Calculated properties

Ru(CH3C(CH2)CHC(CH2)CH2)(EtCp) adsorbed on Ru(10-15) by optB88-vdW//rev-vdW-DF2 (remark: the same calculation in rev-vdW-DF2 missed its lab check) -> reaction energy of formation from solid ruthenium, gaseous CH4 and gaseous H2 9.28 eV
clean anatase TiO2(101) surface, ordered monolayer of the carboxylic acid C19H38O2 (R-COOH → RCOO* + H*, R = octadecyl, H* on a surface anion), Γ = 5.17 molecules nm⁻², 2/cell by BEEF-vdW on rev-vdW-DF2 geometries (remark: this kind of calculation missed its lab check; such changes were mostly too negative) -> work function change upon coating (vacuum level shift, no band bending) -0.87 eV
amorphous In-Zn-O with In:Zn = 2:1, In atom (neighbours O at 2.06, 2.11, 2.12, 2.15 and 2.20 Å; nearest metal In at 3.13 Å; 2.78 Å from the defect) at interstitial H (charge 0; as H on metal; nearest metals Zn at 1.7 Å, Zn at 2.4 Å, In at 2.8 Å, In at 3.1 Å and Zn at 3.2 Å) by r²SCAN (remark: a learned potential made the glass; the structure isn't a minimum in HSE06; this method's Ga and In couplings were 30 to 70% too small in two measured radicals; the isotropic part lacks core polarization; this form is never the stable one in HSE06) -> Fermi contact term for ¹¹⁵In -41.4 MHz, A_min(¹¹⁵In) (hyperfine principal value of smallest magnitude) -40.5 MHz, ¹¹⁵In HFCC (intermediate-magnitude principal component) -41.5 MHz, largest-magnitude principal value of the ¹¹⁵In hyperfine tensor -42.1 MHz
amorphous InGaZnO4 (cooled at 270 K/ps), O atom (bonded to 1 Ga and 3 Zn; to 1 Ga and 2 Zn without the defect; 3.68 Å from the defect) at an O vacancy holding two H (charge +2; as one H on metal and a hydroxyl; the missing O was bonded to 1 In, 1 Ga and 2 Zn; nearest metals Ga at 1.8 Å, Zn at 2.1 Å, In at 2.3 Å, Zn at 2.5 Å and Zn at 3.3 Å) by r²SCAN (remark: not checked against measurements; a learned potential made the glass; without the cell's charged background, about 0.2 eV higher per unit of positive charge; with the core hole its sign may differ) -> initial-state contribution to the O 1s binding energy shift from the average over O atoms in the defect-free film 0.19 eV, initial-state ΔBE(O 1s) vs. the same atom without the defect 0.44 eV
AlN(10-10), with one F on each top Al and one H on each top N, etch step *AlF + *NH + HCl(g) → *AlF-Cl + *NH-H (HCl splitting its H-Cl bond over AlF and NH), 0.93 nm² cell by r²SCAN+rVV10 (remark: charges from the smooth valence density) -> net atomic charge of the reacting Al in the TS from Bader analysis 2.45 e, net atomic charge of the reacting N in the TS from Bader analysis -1.95 e, net atomic charge of the reacting Cl in the TS from Bader analysis -0.68 e, net atomic charge of the reacting H in the TS from Bader analysis 0.46 e
H_i defect in amorphous In-Ga-Zn oxide, cation ratio In:Ga:Zn = 2:3:1, 32 sites able to capture electrons sampled, E_F − E_CBM = 0 by r²SCAN (remark: a learned potential made the glass) -> percentage of sites whose stable charge state is +1 100 %
bare Mo(110), reaction [C6H5N]H* + GaCl3 → [C6H5N]GaCl2* + HCl at a full inhibitor layer of aniline (bound by aniline → C6H6N* + ½ H2; 2.6 per nm²), 1.54 nm² cell by rev-vdW-DF2//r²SCAN+rVV10 (remark: not checked against measurements; from a constrained structure, not a true saddle; the true top may be higher) -> ΔE_TS (vs. separated reactants) 0.64 eV, surface reaction barrier starting from the adsorbed state 1.98 eV
amorphous SiO2 network, one triplet O2 molecule, at the bottleneck of one simulation cell, in a ring of 8 Si and 8 O, centered 2.06 Å from the nearest atom of the unperturbed glass, shortest O–O contact 2.56 Å by PBE0-D3(BJ) on r²SCAN+rVV10 geometries (remark: not checked against measurements; a learned potential made the glass; the search can miss sites where the gas takes an electron or reacts) -> permeation barrier (highest point on the lowest-barrier path through the glass, relative to the free gas) 0.76 eV, migration barrier from the lowest-energy site to the highest saddle point on the most favorable path through the glass 1.02 eV